1. CoWCl$_5$ (space group Cmme, #67): r²SCAN+U maximum magnetic moment on an individual atom 2.58 Bohr magnetons, magnetic polarization J 0.00 T
2. MnRuAl (space group Cmmm): r2SCAN meta-GGA maximum magnetic moment on an individual atom 3.41 Bohr magnetons, magnetic polarization J 0.02 T, absolute spin polarisation at the Fermi level 61 %, energy advantage of parallel spin alignment over the best alternative arrangement -230 meV per magnetic atom
3. Rb$_2$FeCl$_6$ (space group I4/mmm, #139): DFT (PBE) maximum magnetic moment on an individual atom 1.83 Bohr magnetons, magnetic polarization J 0.09 T, energy advantage of parallel spin alignment over the best alternative arrangement 3 meV per magnetic atom
4. xenotime-type europium arsenate: r²SCAN+rVV10 (remark: the magnetic order is undecided) maximum magnetic moment on an individual atom 5.92 Bohr magnetons, magnetic polarization J 0.86 T, energy advantage of parallel spin alignment over the best alternative arrangement 1 meV per magnetic atom